Calculated properties

Calculations on Al$_{5}$O$_{6}$(NO$_{2}$)(OH)$_{2}$ (P$\bar{1}$) with r²SCAN+rVV10 yield a bulk modulus B$_{0}$ of 89 GPa. With r2SCAN, we obtain for GaGe$_{6}$Sb (I$\bar{4}$2m) a bulk modulus B$_{0}$ of 63 GPa. With r2SCAN, we obtain for Ca$_{3}$Ga$_{2}$Si$_{3}$O$_{12}$ garnet a bulk modulus B$_{0}$ of 164 GPa. With r2SCAN, we obtain for DyYNi$_{3}$P$_{3}$O (P4/nmm) a bulk modulus B$_{0}$ of 130 GPa. With r2SCAN, we obtain for Sc$_{6}$SeS$_{4}$ (C2/m) a bulk modulus B$_{0}$ of 93 GPa. With r²SCAN+rVV10, we obtain for IrBe2 (Cmcm) a bulk modulus B$_{0}$ of 222 GPa. Calculations on BaSrScGaO5 (Cc) with r2SCAN yield a bulk modulus B$_{0}$ of 114 GPa. Calculations on YCuZnAsP (P3m1) with r2SCAN yield a bulk modulus B$_{0}$ of 93 GPa. With r2SCAN, we obtain for MgCo$_{6}$GaGe$_{5}$ (P$\bar{6}$m2) a bulk modulus B$_{0}$ of 141 GPa. With r2SCAN, we obtain for Ti$_{5}$B$_{4}$C$_{3}$ (R$\bar{3}$m) a bulk modulus B$_{0}$ of 255 GPa. Calculations on Pd$_{4}$GaTh$_{2}$O$_{3}$ (I4/mmm) with r2SCAN yield a bulk modulus B$_{0}$ of 166 GPa. Calculations on LiCr(TeO$_{3}$)$_{2}$ (P3) with r²SCAN+U yield a bulk modulus B$_{0}$ of 54 GPa. Calculations on ilmenite-type ZnSnO$_{3}$ with r²SCAN+rVV10 yield a bulk modulus B$_{0}$ of 176 GPa. With r2SCAN, we obtain for Y$_{2}$W$_{3}$O$_{12}$ (C2/c) a bulk modulus B$_{0}$ of 80 GPa. With r2SCAN, we obtain for HBO2 (P1) a bulk modulus B$_{0}$ of 75 GPa. With r²SCAN+U, we obtain for LiVO$_{2}$ (Cmc2$_{1}$) a bulk modulus B$_{0}$ of 123 GPa. With r²SCAN+rVV10, we obtain for Nb$_{2}$MoO$_{8}$ (P2$_{1}$) a bulk modulus B$_{0}$ of 96 GPa. Calculations on PaHf (P4/mmm) with r2SCAN yield a bulk modulus B$_{0}$ of 94 GPa. With r2SCAN, we obtain for Ag$_{2}$AuGe$_{2}$Si$_{3}$P$_{6}$ (I$\bar{4}$2m) a bulk modulus B$_{0}$ of 84 GPa. With r²SCAN+rVV10, we obtain for LuOBr (R-3m) a bulk modulus B$_{0}$ of 45 GPa. Calculations on ZnCoS2 (P-4m2) with r²SCAN+rVV10 yield a bulk modulus B$_{0}$ of 79 GPa. With PBEsol, we obtain for HfTa$_{2}$Sb (Cmcm) a bulk modulus B$_{0}$ of 165 GPa. With r²SCAN+U, we obtain for Cu2BeO2 (I4/mmm) a bulk modulus B$_{0}$ of 106 GPa. With r²SCAN+U, we obtain for Rb$_{3}$CuO$_{2}$ (P4$_{1}$2$_{1}$2) a bulk modulus B$_{0}$ of 25 GPa. Calculations on BaSr$_{3}$Sb$_{4}$Se$_{8}$F$_{4}$ (P1) with r²SCAN+rVV10 yield a bulk modulus B$_{0}$ of 28 GPa. With r²SCAN+U, we obtain for BiCuO2 (C2/c) a bulk modulus B$_{0}$ of 30 GPa. Calculations on TiFeB (P$\bar{6}$2m) with r2SCAN yield a bulk modulus B$_{0}$ of 258 GPa. Calculations on MgCdP4 (F222) with r2SCAN yield a bulk modulus B$_{0}$ of 51 GPa. With r2SCAN, we obtain for TiBeB (Imma) a bulk modulus B$_{0}$ of 180 GPa. Calculations on TcRu$_{2}$RhB$_{4}$ (P$\bar{6}$m2) with PBEsol yield a bulk modulus B$_{0}$ of 321 GPa. With r²SCAN+U, we obtain for NaMo$_{2}$O$_{4}$ (P$\bar{1}$) a bulk modulus B$_{0}$ of 70 GPa. Calculations on ZrSnO4 (P2/c) with r2SCAN yield a bulk modulus B$_{0}$ of 178 GPa.